Calculated properties

DFT-PBEsol gives ordered Sn₀.₁Ge₀.₃Si₀.₆ [R3m, No. 160] an E_f of 0.06 eV per atom.